Calculated properties

Crystal; Space group; System; Theory; Remark; Result
Zn5Y2Si; P2_1/m, #11; Cu_Zn center (3-fold site), 1-in-20 replacement; r2SCAN; -; density of states within about 0.4 eV of the Fermi level 0.351 states/eV per atom
Ag6Cu3Al2Sn4; C2/m; -; r2SCAN+D3(BJ); -; density of states within about 0.4 eV of the Fermi level 0.342 states/eV per atom
Au2Mo; Cmcm, #63; -; WC; -; density of states within about 0.4 eV of the Fermi level 0.839 states/eV per atom
GaCo2W; P4/mmm, #123; neutral Co_W center, 32-atom simulation cell; SOGGA11; -; density of states within about 0.4 eV of the Fermi level 0.759 states/eV per atom
Pt4Sr2Si3; C2, #5; neutral V_Pt center (4-fold site), 36-atom simulation cell; AM05; doubtful: the cells may differ in a second way, such as a distortion that only some of them made, so their differences needn't come from the stated change; density of states within about 0.4 eV of the Fermi level 0.467 states/eV per atom
Al3RhHf2; R-3m, #166; neutral V_Al center, 24-atom simulation cell; optB86b-vdW; -; density of states within about 0.4 eV of the Fermi level 0.803 states/eV per atom
Ga5ZnAg6; C2/m, #12; neutral V_Ga center (next to 6 Ag, 5 Ga and 1 Zn), 36-atom simulation cell; HSE06; -; density of states within about 0.4 eV of the Fermi level 0.278 states/eV per atom
InSr3O; Pm-3m, #221; -; rSCAN; -; density of states within about 0.4 eV of the Fermi level 0.641 states/eV per atom
MgMnCu2S4; I-42m; In substituting for Cu, 1 in 8; LDA; -; "density of states within about 0.4 eV of the Fermi level 0.342 states/eV per atom; spin polarisation near the Fermi level 91.46 %; net spin moment of the cell 14.01 μB; largest spin moment on one atom 3.438 μB"
SnGaCo; F-43m, #216; Zn_Ga center, 1-in-8 replacement; v2-sregTM; -; density of states within about 0.4 eV of the Fermi level 0.698 states/eV per atom
In8N5P3; Pm; neutral H interstitial, 32-atom cell; PBEsol; -; density of states within about 0.4 eV of the Fermi level 0.103 states/eV per atom
TlPt5P; P4/mmm, #123; -; optPBE-vdW; -; density of states within about 0.4 eV of the Fermi level 0.265 states/eV per atom